La<sub>2</sub>PdPtPAsO<sub>2</sub> in Pmm2, #25 | HSE06 (remark: doubtful: it includes the strain energy of another functional's geometry) | excess enthalpy over a mechanical mixture of P4mm La<sub>2</sub>Pd<sub>2</sub>PAsO<sub>2</sub> and P4mm La<sub>2</sub>Pt<sub>2</sub>PAsO<sub>2</sub> -11.13 meV per atom